DFT results

Calculations on trigonal Ga2AlAsSb2 (space group P3m1) (+1.5% biaxial strain in the (0001) plane, other dimensions held) with LDA yield an E_strained − E_unstrained of 5.227 meV/atom and an average in-plane normal stress (+ tensile, − compressive) of 2.061 GPa. With PBEsol, we obtain for monoclinic WTiSi2 (space group Pm) a min. Si–1NN distance of 2.481 Å and a maximum distance from Si to its first-shell neighbors of 2.663 Å. Calculations on rhombohedral lithium hexafluorophosphate (space group R-3) with PBE yield a lowest ω_opt(Γ) (< 0 if imaginary) of 61.33 cm^-1, a mean high-frequency relative permittivity of 1.858, a n_∞ (orientational average) of 1.363 and a Δn (n_e − n_o) of 0.001. With r2SCAN, we obtain for In3GaSbAs3 (space group Pmm2) a length of lattice vector a of 4.310 Å, a b of 4.335 Å, a c-axis length of 12.26 Å, a volumetric mass density of 5.514 g/cc, a mean nearest-neighbour distance of 2.618 Å and a min. As–1NN distance of 2.533 Å. With PBEsol, we obtain for Al3BN4 (space group Pm) a length of lattice vector a of 4.789 Å, a b of 2.988 Å, a c-axis length of 10.38 Å, a volumetric mass density of 3.306 g/cc, a mean nearest-neighbour distance of 1.741 Å and a β angle of the conventional unit cell of 90.40 degrees. Calculations on monoclinic YLuTa2O8 (space group P2) (-1.2% biaxial strain in the (010) plane) with HSE06@PBE yield a computed band gap of 6.01 eV. With PBE, we obtain for orthorhombic Ca3Zn4As4 (space group Immm) (at 2.5 GPa) a density of states within about 0.4 eV of the Fermi energy of 0.166 states/eV per atom. Calculations on Sn3C5Si4 (space group P3m1) with PBEsol yield a volumetric mass density of 4.982 g/cc, a mean nearest-neighbour distance of 2.010 Å, a length of lattice vector a of 3.034 Å, a c-axis length of 22.10 Å and an average nearest-neighbor distance at the 4-coordinate C site of 1.941 Å. Calculations on monoclinic CdMnTe2 (space group Cm) with WC (remark: doubtful: it includes the strain energy of another functional's geometry) yield an E_f of -0.14 eV atom⁻¹. With PW91, we obtain for Nb2Ti2CN3 (space group Cmmm) (-2.25% uniaxial strain along [001]) a density of states within about 0.2 eV of the Fermi energy of 0.397 states/eV per atom. With PBEsol, we obtain for LaLuB6C6 (space group R3m) a volumetric mass density of 5.570 g/cc, a mean nearest-neighbour distance of 1.661 Å, a length of lattice vector a of 6.099 Å and an average nearest-neighbor distance at the 6-coordinate Lu site of 2.531 Å. With MACE-MPA-0 (machine-learned potential), we obtain for rhombohedral BiSbSe3 (space group R3m) (at 8 GPa) an average volume per atom of 24.1 Å³ per atom. Calculations on hexagonal WReS4 (space group P-6m2) (on the lattice of WReSe4) with r2SCAN yield a density of states within about 0.2 eV of the Fermi energy of 0.392 states/eV per atom. Calculations on tetragonal La3Si2 (space group P4/mbm) (-0.8% biaxial strain in the (001) plane) with SevenNet-l3i5 (machine-learned potential) yield an average volume per atom of 27.8 Å³ per atom. Calculations on trigonal TaVN2 (space group P3m1) (-3% biaxial strain in the (0001) plane) with PBE yield an average volume per atom of 11.5 Å³ per atom. Calculations on orthorhombic Ag6AlBi (space group Pmm2) with PET-MAD-S 1.6 (machine-learned potential) yield a shear modulus (VRH average) of 17.64 GPa, a VRH Young's modulus of 49.46 GPa, a ν (Hill average) of 0.402, a longitudinal sound velocity v_l (polycrystalline) of 3.323 km/s, an isotropic aggregate V_S of 1.343 km/s and a θ_D from elastic constants of 170.4 K.